Calculated properties

- B adatom overlayer on W(110), 1.14 nm² cell: rev-vdW-DF2 work function for an areal density of 0.9 adsorbates per nm² 5.12 eV, layer-averaged Bader charge of the adsorbates at a surface density of 0.9 nm⁻² -0.75 e, work function for an areal density of 5.3 adsorbates per nm² 5.35 eV, layer-averaged Bader charge of the adsorbates at a surface density of 5.3 nm⁻² -0.43 e, work function for an areal density of 7.9 adsorbates per nm² 5.03 eV, layer-averaged Bader charge of the adsorbates at a surface density of 7.9 nm⁻² -0.36 e
- AlF adlayer on the Mo(110) surface, 1.12 nm² cell: rev-vdW-DF2 (remark: lies above a mixture of thinner and denser layers in rev-vdW-DF2) work function for an areal density of 11.6 adsorbates per nm² 5.23 eV, layer-averaged Bader charge of the adsorbates at a surface density of 11.6 nm⁻² 0.40 e, work function for an areal density of 12.5 adsorbates per nm² 5.50 eV, layer-averaged Bader charge of the adsorbates at a surface density of 12.5 nm⁻² 0.44 e
- an adlayer of AlCl on Al/Ir-terminated IrAl(110), 1.02 nm² cell: rev-vdW-DF2 work function for an areal density of 4.9 adsorbates per nm² 5.48 eV, layer-averaged Bader charge of the adsorbates at a surface density of 4.9 nm⁻² 1.10 e, work function for an areal density of 5.9 adsorbates per nm² 5.34 eV, layer-averaged Bader charge of the adsorbates at a surface density of 5.9 nm⁻² 1.13 e, work function for an areal density of 6.8 adsorbates per nm² 4.73 eV, layer-averaged Bader charge of the adsorbates at a surface density of 6.8 nm⁻² 1.14 e
- cubic cobalt metal (space group Fm-3m, no. 225), freestanding 1.73 nm thick membrane with (100) surface orientation, made, 10 atomic layers: DFT (PBEsol) (remark: this method missed its lab check on elements' work functions) work function 4.78 eV
- Si-terminated hexagonal MoSi<sub>2</sub>(10-11) covered with atomic chlorine, 1.07 nm² cell: rev-vdW-DF2 (remark: the surface itself rearranges; may be far too high, as forms that rebuild the surface were set aside) work function for an areal density of 11.2 adsorbates per nm² 5.59 eV, layer-averaged Bader charge of the adsorbates at a surface density of 11.2 nm⁻² -0.68 e, work function for an areal density of 12.2 adsorbates per nm² 5.61 eV, layer-averaged Bader charge of the adsorbates at a surface density of 12.2 nm⁻² -0.69 e, work function for an areal density of 14.1 adsorbates per nm² 5.70 eV, layer-averaged Bader charge of the adsorbates at a surface density of 14.1 nm⁻² -0.68 e
- layer of atomically adsorbed nitrogen on the (131) face of C54 TiSi<sub>2</sub> terminated by Si and Ti (indexed with a < b < c), 1.11 nm² cell: rev-vdW-DF2 (remark: the surface itself rearranges; lies above a mixture of thinner and denser layers in rev-vdW-DF2; may be far too high, as forms that rebuild the surface were set aside) work function for an areal density of 15.4 adsorbates per nm² 5.21 eV, layer-averaged Bader charge of the adsorbates at a surface density of 15.4 nm⁻² -2.04 e
- cyclopentadienyl (Cp) adlayer on Ru(10-11), 0.93 nm² cell: rev-vdW-DF2 work function for an areal density of 1.1 adsorbates per nm² 4.37 eV, layer-averaged Bader charge of the adsorbates at a surface density of 1.1 nm⁻² -0.54 e, work function for an areal density of 2.2 adsorbates per nm² 3.98 eV, layer-averaged Bader charge of the adsorbates at a surface density of 2.2 nm⁻² -0.43 e, work function for an areal density of 3.2 adsorbates per nm² 3.71 eV, layer-averaged Bader charge of the adsorbates at a surface density of 3.2 nm⁻² -0.58 e
- cubic cobalt monoaluminide (space group Pm-3m, no. 221), freestanding 1.2 nm thick membrane with (110) surface orientation, made, 6 atomic layers, with 8.9 Cl atoms/nm² adsorbed in an ordered layer on the top face: DFT (PBEsol) (remark: this method missed its lab check on elements' work functions) (Φ<sub>top</sub> + Φ<sub>bottom</sub>)/2 4.96 eV